Simulation summary

PtAl2 (space group Fm-3m), Cl migration by the interstitial mechanism, at rest Cl takes a site of Pt and pushes that atom out by RPBE on rescaled r2SCAN geometries (remark: not checked against measurements; the lowest interstitial has a host atom off its site, which may take a high barrier to reach; in the undisturbed crystal it would dissolve less, bind to vacancies much more strongly and perhaps move faster; an unconverged hop may be higher; reaching this path from the most stable site may cost more) -> migration barrier for 3D diffusion without ZPE correction 1.96 eV, migration energy Em for three-dimensional diffusion including r2SCAN ZPE 1.96 eV